Simulation summary

Q: What does TASK give for O interstitial near the amorphous Al₂O₃/amorphous InGa₃Zn₂O₈ interface (0.9 Å into the amorphous InGa3Zn2O8 from interface 2, bonded to 1 Al + 1 In + 1 O at charge +2, bonded to 1 Ga + 1 In + 1 Zn at charge -2) (remark: one site in one model; shallow levels aren't counted; includes a wider rearrangement of the stack; the defect moves or rebonds away from this site; its depth differs with its charge)?
A: The equilibrium charge state for E_F = E_VBM of a-InGa₃Zn₂O₈ is 0.00 e and the defect charge state with the Fermi level at the conduction band edge of amorphous InGa₃Zn₂O₈ is -2 e.

Task: estimate the HISS result for O vacancy with added N near the amorphous HfO₂/amorphous InGa₃Zn₂O₈ interface (1.0 Å deep in a-HfO₂, measured from interface 1) (remark: one site in one model; shallow levels aren't counted; includes a wider rearrangement of the stack).
Answer: equilibrium charge state for E_F = E_VBM of a-InGa₃Zn₂O₈ 4 e and defect charge state with the Fermi level at the conduction band edge of amorphous InGa₃Zn₂O₈ -1 e